{"formula": "amorphous Ga-Zn oxide (Ga:Zn = 1:2)", "case": "O atom (neighbours Ga at 1.96 Å (which has 4 O), Zn at 2.02 Å (4 O), Ga at 2.07 Å (4 O), Zn at 2.10 Å (4 O); 2.48 Å from the defect) at an O vacancy (charge +2; the missing O was bonded to 1 Ga and 3 Zn; nearest metals Ga at 2.1 Å, Zn at 2.3 Å, Zn at 2.4 Å, Zn at 2.5 Å and Zn at 3.2 Å)", "xc": "r²SCAN with half a core hole", "remark": "such values missed their lab check; a learned potential made the glass", "O K-edge XANES onset shift (same atom, with defect minus without) [eV]": -0.09, "ΔE_centroid (O K-edge XAS, relative to the same atom without the defect) [eV]": -0.29}
{"formula": "a-InGaZnO₄ (cooling rate 270 K/ps)", "case": "O atom (of a hydroxyl; neighbours Ga at 1.85 Å (which has 4 O), Zn at 2.00 Å (4 O); H at 0.974 Å; 0.97 Å from the defect) at interstitial H (charge +1; as a hydroxyl; nearest metals Ga at 2.4 Å, Zn at 2.5 Å, Ga at 3.2 Å, Ga at 3.3 Å and In at 3.4 Å)", "xc": "LAK with a full core hole on r²SCAN geometries", "remark": "such values missed their lab check; a learned potential made the glass", "O K-edge XANES onset shift (same atom, with defect minus without) [eV]": 2.70, "ΔE_centroid (O K-edge XAS, relative to the same atom without the defect) [eV]": 0.89}
{"formula": "In-Zn-O in the amorphous phase (In:Zn at. ratio 1:2)", "case": "O atom (neighbours Zn at 1.89 Å (which has 3 O), Zn at 1.96 Å (4 O), Zn at 2.00 Å (4 O), Zn at 2.05 Å (4 O); 3.11 Å from the defect) at an O vacancy (charge 0; the missing O was bonded to 2 In and 2 Zn; nearest metals In at 1.5 Å, Zn at 1.9 Å, Zn at 2.4 Å, In at 2.5 Å and Zn at 2.9 Å)", "xc": "LAK with a full core hole on r²SCAN geometries", "remark": "such values missed their lab check; a learned potential made the glass; includes a lasting rearrangement of the glass", "O K-edge XANES onset shift (same atom, with defect minus without) [eV]": -0.36, "ΔE_centroid (O K-edge XAS, relative to the same atom without the defect) [eV]": 0.01}
{"formula": "In-Ga-O in the amorphous phase (In:Ga at. ratio 2:1)", "case": "O atom (neighbours Ga at 1.97 Å (which has 4 O), Ga at 2.10 Å (5 O), In at 2.12 Å (6 O), In at 2.23 Å (7 O); 1.89 Å from the defect) at an O vacancy (charge +2; the missing O was bonded to 2 In and 1 Ga; nearest metals Ga at 2.0 Å, In at 2.3 Å, In at 2.5 Å, Ga at 2.7 Å and In at 3.0 Å)", "xc": "r²SCAN with a full core hole", "remark": "such values missed their lab check; a learned potential made the glass", "O K-edge XANES onset shift (same atom, with defect minus without) [eV]": 0.68, "ΔE_centroid (O K-edge XAS, relative to the same atom without the defect) [eV]": -0.81}
{"formula": "amorphous In-Zn oxide (In:Zn = 5:1)", "case": "O atom (neighbours In at 2.11 Å (which has 5 O), In at 2.25 Å (6 O), In at 2.30 Å (5 O), In at 2.34 Å (6 O); 2.25 Å from the defect) at an O vacancy (charge +2; the missing O was bonded to 4 In; nearest metals In at 2.3 Å, In at 2.7 Å, In at 2.7 Å, In at 2.8 Å and In at 3.4 Å)", "xc": "LAK with a full core hole on r²SCAN geometries", "remark": "such values missed their lab check; a learned potential made the glass", "O K-edge XANES onset shift (same atom, with defect minus without) [eV]": 0.17, "ΔE_centroid (O K-edge XAS, relative to the same atom without the defect) [eV]": -0.44}
{"formula": "amorphous InGaZnO_x (In/Ga/Zn molar ratio 3/1/2)", "case": "hydroxyl's O at interstitial H (charge +1)", "xc": "r²SCAN with a full core hole", "remark": "such values missed their lab check; a learned potential made the glass; some sites aren't minima in HSE06; some sites include a lasting rearrangement of the glass", "mean O K-edge threshold shift with respect to the defect-free structure at the same site, 3 sites bonded to 2 In [eV]": 1.86, "average defect-induced shift in the oxygen K-edge absorption onset over the 9 sites with 2 In and 1 Zn bonded neighbours, each referenced to the same atom without the defect [eV]": 1.93, "mean O K-edge threshold shift with respect to the defect-free structure at the same site, 6 sites bonded to 3 In [eV]": 2.00, "defect-induced shift of the O K-edge XANES centroid for the same atom (mean of 29 sites) [eV]": 0.95, "first-moment (centroid) shift ΔE of the O K-edge absorption versus the same atom in the defect-free host, lowest of 29 sites [eV]": 0.60, "defect-induced shift of the O K-edge XAS centroid for the same atom (highest of 29 sites) [eV]": 1.50}
{"formula": "Ga-Zn-O in the amorphous phase (Ga:Zn at. ratio 1:1)", "case": "O atom (neighbours Ga at 1.90 Å (which has 4 O), Zn at 1.99 Å (4 O), Zn at 2.15 Å (5 O), Zn at 2.21 Å (4 O); 2.55 Å from the defect) at an O vacancy (charge 0; the missing O was bonded to 2 Ga and 1 Zn; nearest metals Zn at 1.5 Å, Ga at 1.6 Å, Ga at 2.5 Å, Zn at 3.0 Å and Ga at 3.3 Å)", "xc": "r²SCAN with a full core hole", "remark": "such values missed their lab check; a learned potential made the glass", "O K-edge XANES onset shift (same atom, with defect minus without) [eV]": -0.16, "ΔE_centroid (O K-edge XAS, relative to the same atom without the defect) [eV]": -0.48}
{"formula": "Ga-Zn-O in the amorphous phase (Ga:Zn at. ratio 5:1)", "case": "O atom (neighbours Ga at 1.83 Å (which has 4 O), Ga at 1.91 Å (4 O), Zn at 2.00 Å (5 O); 2.59 Å from the defect) at an O vacancy (charge 0; the missing O was bonded to 3 Ga; nearest metals Ga at 1.5 Å, Ga at 1.8 Å, Ga at 2.4 Å, Zn at 3.2 Å and Ga at 3.5 Å)", "xc": "r²SCAN with a full core hole", "remark": "such values missed their lab check; a learned potential made the glass", "O K-edge XANES onset shift (same atom, with defect minus without) [eV]": 0.02, "ΔE_centroid (O K-edge XAS, relative to the same atom without the defect) [eV]": -0.33}
{"formula": "amorphous InGaZnO_x (In/Ga/Zn molar ratio 3/2/1)", "case": "O atom (neighbours In at 2.06 Å (which has 5 O), In at 2.07 Å (5 O), In at 2.08 Å (6 O); 2.41 Å from the defect) at an O vacancy (charge +2; the missing O was bonded to 4 In; nearest metals In at 2.4 Å, In at 2.4 Å, In at 2.6 Å, In at 2.7 Å and Ga at 3.3 Å)", "xc": "r²SCAN with a full core hole", "remark": "such values missed their lab check; a learned potential made the glass; includes a lasting rearrangement of the glass", "O K-edge XANES onset shift (same atom, with defect minus without) [eV]": -0.31, "ΔE_centroid (O K-edge XAS, relative to the same atom without the defect) [eV]": -0.06}
{"formula": "amorphous In-Ga-Zn oxide (In:Ga:Zn = 2:1:2)", "case": "O atom (of a hydroxyl; neighbours In at 2.10 Å (which has 5 O), In at 2.20 Å (6 O); H at 1.008 Å; 1.01 Å from the defect) at interstitial H (charge +1; as a hydroxyl; nearest metals Zn at 2.5 Å, In at 2.6 Å, In at 2.7 Å, Zn at 2.9 Å and In at 3.1 Å)", "xc": "LAK with a full core hole on r²SCAN geometries", "remark": "such values missed their lab check; a learned potential made the glass", "O K-edge XANES onset shift (same atom, with defect minus without) [eV]": 1.50, "ΔE_centroid (O K-edge XAS, relative to the same atom without the defect) [eV]": 1.20}
{"formula": "amorphous In2O3", "case": "O atom (neighbours In at 2.05 Å (which has 4 O), In at 2.09 Å (5 O), In at 2.10 Å (6 O); 2.91 Å from the defect) at an O vacancy (charge 0; the missing O was bonded to 4 In; nearest metals In at 1.9 Å, In at 2.1 Å, In at 2.3 Å, In at 2.8 Å and In at 3.9 Å)", "xc": "r²SCAN with a full core hole", "remark": "such values missed their lab check; a learned potential made the glass; the structure isn't a minimum in HSE06; it may ionize in a larger cell", "O K-edge XANES onset shift (same atom, with defect minus without) [eV]": -0.47, "ΔE_centroid (O K-edge XAS, relative to the same atom without the defect) [eV]": -0.10}
{"formula": "amorphous In-Ga-Zn oxide (In:Ga:Zn = 5:1:6)", "case": "hydroxyl's O at interstitial H (charge +1)", "xc": "LAK with a full core hole on r²SCAN geometries", "remark": "such values missed their lab check; a learned potential made the glass; some sites aren't minima in HSE06; some sites include a lasting rearrangement of the glass", "average defect-induced shift in the oxygen K-edge absorption onset over the 11 sites with 2 In and 1 Zn bonded neighbours, each referenced to the same atom without the defect [eV]": 1.91, "mean O K-edge threshold shift with respect to the defect-free structure at the same site, 7 sites bonded to 3 In [eV]": 2.08, "average defect-induced shift in the oxygen K-edge absorption onset over the 8 sites with 1 In and 2 Zn bonded neighbours, each referenced to the same atom without the defect [eV]": 1.93, "defect-induced shift of the O K-edge XANES centroid for the same atom (mean of 30 sites) [eV]": 0.96, "first-moment (centroid) shift ΔE of the O K-edge absorption versus the same atom in the defect-free host, lowest of 30 sites [eV]": 0.62, "defect-induced shift of the O K-edge XAS centroid for the same atom (highest of 30 sites) [eV]": 1.61}
{"formula": "In-Zn-O in the amorphous phase (In:Zn at. ratio 1:1)", "case": "O atom (neighbours Zn at 1.93 Å (which has 4 O), Zn at 2.04 Å (4 O), In at 2.21 Å (5 O), In at 2.47 Å (6 O); 2.46 Å from the defect) at an O vacancy (charge 0; the missing O was bonded to 2 In and 2 Zn; nearest metals Zn at 1.7 Å, In at 1.8 Å, In at 2.1 Å, Zn at 2.3 Å and Zn at 3.0 Å)", "xc": "r²SCAN with a full core hole", "remark": "such values missed their lab check; a learned potential made the glass", "O K-edge XANES onset shift (same atom, with defect minus without) [eV]": -0.14, "ΔE_centroid (O K-edge XAS, relative to the same atom without the defect) [eV]": -0.16}
{"formula": "In-Ga-O in the amorphous phase (In:Ga at. ratio 1:2)", "case": "O atom (neighbours Ga at 1.81 Å (which has 4 O), In at 2.10 Å (6 O), In at 2.11 Å (6 O); 3.83 Å from the defect) at an O vacancy (charge +2; the missing O was bonded to 1 In and 2 Ga; nearest metals Ga at 1.8 Å, Ga at 2.2 Å, In at 2.7 Å, Ga at 3.5 Å and Ga at 3.5 Å)", "xc": "r²SCAN with half a core hole", "remark": "such values missed their lab check; a learned potential made the glass; includes a lasting rearrangement of the glass", "O K-edge XANES onset shift (same atom, with defect minus without) [eV]": -0.31, "ΔE_centroid (O K-edge XAS, relative to the same atom without the defect) [eV]": -0.17}
{"formula": "amorphous In-Zn oxide (In:Zn = 2:1)", "case": "O atom (neighbours Zn at 2.01 Å (which has 4 O), In at 2.11 Å (5 O), In at 2.20 Å (5 O), In at 2.32 Å (4 O); 3.29 Å from the defect) at an O vacancy (charge 0; the missing O was bonded to 3 In; nearest metals In at 1.4 Å, In at 2.1 Å, In at 2.4 Å, In at 3.3 Å and In at 3.3 Å)", "xc": "r²SCAN with half a core hole", "remark": "such values missed their lab check; a learned potential made the glass", "O K-edge XANES onset shift (same atom, with defect minus without) [eV]": -0.30, "ΔE_centroid (O K-edge XAS, relative to the same atom without the defect) [eV]": 0.08}
{"formula": "amorphous InGaZnO_x (In/Ga/Zn molar ratio 1/2/1)", "case": "O atom (neighbours Ga at 1.85 Å (which has 4 O), Ga at 1.87 Å (4 O), Zn at 1.94 Å (3 O); 2.62 Å from the defect) at an O vacancy (charge 0; the missing O was bonded to 2 In, 1 Ga and 1 Zn; nearest metals Zn at 1.7 Å, In at 2.1 Å, In at 2.1 Å, Ga at 2.5 Å and In at 3.3 Å)", "xc": "r²SCAN with a full core hole", "remark": "such values missed their lab check; a learned potential made the glass", "O K-edge XANES onset shift (same atom, with defect minus without) [eV]": 0.00, "ΔE_centroid (O K-edge XAS, relative to the same atom without the defect) [eV]": -0.19}
{"formula": "amorphous InGaZnO_x (In/Ga/Zn molar ratio 2/1/3)", "case": "O atom (of a hydroxyl; neighbours Ga at 1.98 Å (which has 4 O), Zn at 2.25 Å (5 O), In at 2.29 Å (6 O); H at 0.975 Å; 0.97 Å from the defect) at interstitial H (charge +1; as a hydroxyl; nearest metals Ga at 2.4 Å, Zn at 2.6 Å, Zn at 2.7 Å, In at 2.7 Å and Ga at 3.0 Å)", "xc": "LAK with a full core hole on r²SCAN geometries", "remark": "such values missed their lab check; a learned potential made the glass", "O K-edge XANES onset shift (same atom, with defect minus without) [eV]": 1.45, "ΔE_centroid (O K-edge XAS, relative to the same atom without the defect) [eV]": 0.53}
{"formula": "amorphous InGaZnO_x (In/Ga/Zn molar ratio 2/3/1)", "case": "hydroxyl's O at interstitial H (charge +1)", "xc": "r²SCAN with half a core hole", "remark": "such values missed their lab check; a learned potential made the glass; some sites aren't minima in HSE06; some sites include a lasting rearrangement of the glass", "mean O K-edge threshold shift with respect to the defect-free structure at the same site, 4 sites bonded to 2 Ga [eV]": 1.86, "average defect-induced shift in the oxygen K-edge absorption onset over the 3 sites with 2 In and 1 Zn bonded neighbours, each referenced to the same atom without the defect [eV]": 1.96, "mean O K-edge threshold shift with respect to the defect-free structure at the same site, 6 sites bonded to 3 In [eV]": 2.22, "average defect-induced shift in the oxygen K-edge absorption onset over the 9 sites with 1 In and 1 Ga bonded neighbours, each referenced to the same atom without the defect [eV]": 2.05, "average defect-induced shift in the oxygen K-edge absorption onset over the 3 sites with 1 In and 2 Ga bonded neighbours, each referenced to the same atom without the defect [eV]": 2.15, "mean O K-edge threshold shift with respect to the defect-free structure at the same site, 4 sites bonded to 1 In, 1 Ga and 1 Zn [eV]": 2.08}
{"formula": "Ga-Zn-O in the amorphous phase (Ga:Zn at. ratio 2:1)", "case": "O atom (neighbours Ga at 1.85 Å (which has 4 O), Ga at 1.88 Å (5 O), Ga at 1.93 Å (4 O); 2.61 Å from the defect) at an O vacancy (charge 0; the missing O was bonded to 2 Ga and 1 Zn; nearest metals Ga at 1.4 Å, Zn at 1.7 Å, Ga at 1.8 Å, Zn at 3.3 Å and Ga at 3.5 Å)", "xc": "r²SCAN with a full core hole", "remark": "such values missed their lab check; a learned potential made the glass", "O K-edge XANES onset shift (same atom, with defect minus without) [eV]": -0.68, "ΔE_centroid (O K-edge XAS, relative to the same atom without the defect) [eV]": -0.07}